compound & space group & case & measured & functional & remark & result \\
\hline
Ga2AlB3P6 & Amm2 & - & - & LDA & doubtful & hole mass (harmonic mean over directions) 0.801 m_e \\
Fe2Co3Ag3 & Pmmm & - & - & EAM (force field) & - & shear modulus (Hill average) 48.98 GPa; Young's modulus (Hill average) 131.6 GPa \\
CrCuSeTe & P3m1 & uniaxial strain ε = -1.6% along [0001] & - & PBEsol & doubtful & mean transverse strain 0.619 % \\
ThCr2Si2-type LaCo2P2 & I4/mmm & alternating spin-up and spin-down (100) planes & LaCo2P2 (I4/mmm): band gap 0 eV (a metal, no gap) & AM05 & - & calculated band gap 0.00 eV \\
CSi7 & R3 & +0.8% biaxial strain in the (0001) plane & - & GFN1-xTB (tight binding) & - & density of states within about 0.2 eV of the Fermi level 0.127 states/eV per atom; energy relative to the unstrained cell 1.056 meV/atom; mean in-plane stress, positive in tension 1.282 GPa \\
Cd4SSeTe2 & Pm & - & - & PBE & - & electron effective mass 0.06 m_e \\
Ag2PbPBr & Cmmm & - & - & PET-OMAD-S (machine-learned potential) & - & lowest optical phonon at the zone centre (negative if imaginary) -163.4 cm⁻¹ \\
TaNb3As2Bi2 & Cm & - & - & PET-OMAD-S (machine-learned potential) & without LO-TO splitting & highest zone-center phonon 277 cm-1 \\
ordered W0.5Mo0.5Te2 & - & sheet & - & LDA & - & ionization potential 5.06 eV \\
ZrTa3Si4 & Pmm2 & - & - & r²SCAN & doubtful: it includes the strain energy of another functional's geometry & formation energy -0.27 eV/atom \\
Mo3Ru3P2 & Pm & at 2 GPa & - & LDA & - & density of states within about 0.2 eV of the Fermi level 0.770 states/eV per atom \\
ordered Cd0.5Zn0.5O & P-4m2 & - & - & PBEsol & without LO-TO splitting & highest zone-center phonon 495 cm-1 \\